* Hf2ZrN [Immm]: DFT-LDA formation energy -1.1 eV/atom
* In4AsSb3 [R3m]: DFT-LDA (remark: doubtful: it includes the strain energy of another functional's geometry) formation energy -0.1 eV/atom
* Zn2Sn2Bi3As [C2]: DFT-LDA formation energy 0.0 eV/atom
* La3AsS2 [Immm]: MS-PBEl formation energy -2.0 eV/atom
* SrCaPt2Ga2 [P-3m1]: MACE-MPA-0 (machine-learned potential) formation energy -0.9 eV/atom
* BaF2 [P-62m]: optB88-vdW formation energy -4.3 eV/atom; vs experiment: BaF2 (Fm-3m): formation enthalpy = -4.1703 eV/atom (298 K)
* Rb2Ag2SeTe [P-6m2]: HSE06 hybrid DFT formation energy -0.8 eV/atom
* Ag2In3 [P-3m1]: DFT (PBEsol) formation energy 0.0 eV/atom
* Rb2KPdCl4F2 [C2/m]: DFT-LDA (remark: doubtful: it includes the strain energy of another functional's geometry) formation energy -1.8 eV/atom
* ZnHfO3 [R-3]: WC (remark: doubtful: it includes the strain energy of another functional's geometry) formation energy -2.6 eV/atom
* TiPSe [Immm]: MS0 formation energy -1.0 eV/atom
* Li3RhO4 [Cmmm]: r2SCAN meta-GGA (remark: not the ground state) formation energy -1.6 eV/atom
* Hf2SnSb3 [P-4m2]: TPSS (remark: doubtful: it includes the strain energy of another functional's geometry) formation energy -0.4 eV/atom
* PdAl [P213]: HSE06 hybrid DFT formation energy -1.1 eV/atom; vs experiment: PdAl (phase not stated): formation enthalpy = -180 kJ/mol
* Al3As2Sb [P3m1]: r2SCAN meta-GGA formation energy -0.5 eV/atom
* In3Al4P4As3 [R3m]: PET-MAD-S 1.6 (machine-learned potential) formation energy -0.5 eV/atom
* TiHfPtSe6 [P312]: r2SCAN meta-GGA (remark: doubtful: it includes the strain energy of another functional's geometry) formation energy -1.0 eV/atom
* BeZnSnSiAs4 [I-4]: HSE06 hybrid DFT formation energy -0.2 eV/atom
* TaTiWMo [P4mm]: r2SCAN meta-GGA formation energy 0.0 eV/atom
* NaHgSbO4 [I-4]: DFT (PBEsol) formation energy -1.0 eV/atom
* Ge3P2As [C2/m]: PET-OMAD-S (machine-learned potential) formation energy 0.0 eV/atom
* RbNaLiP [R3m]: WC (remark: doubtful: it includes the strain energy of another functional's geometry) formation energy -0.4 eV/atom
* PbZn4Se3Te2 [R3m]: PET-MAD-S 1.6 (machine-learned potential) formation energy -0.6 eV/atom
* RbCdIrI2Br2Cl2 [P1]: HSE06 hybrid DFT formation energy -1.0 eV/atom
* HfPtS4 [P-3m1]: rev-vdW-DF2 formation energy -1.1 eV/atom
* La3Sn [I4/mmm]: HSE06 hybrid DFT (remark: doubtful: it includes the strain energy of another functional's geometry) formation energy -0.5 eV/atom
* ScZrAl [I4mm]: PET-OMat-S (machine-learned potential) formation energy -0.3 eV/atom
* HfZrPtTe6 [Cm]: vdW-DF-cx (remark: doubtful: it includes the strain energy of another functional's geometry) formation energy -0.6 eV/atom
* MoW3S12 [P4]: DFT-LDA (remark: doubtful: it includes the strain energy of another functional's geometry) formation energy -0.4 eV/atom
* TiIrCoGe [I-4m2]: r2SCAN meta-GGA formation energy -0.5 eV/atom
* Cd2SiTe4 [I-42m]: r2SCAN+D3(BJ)-ATM formation energy -0.3 eV/atom
* In4GaN3As2 [R3m]: N12 formation energy 0.3 eV/atom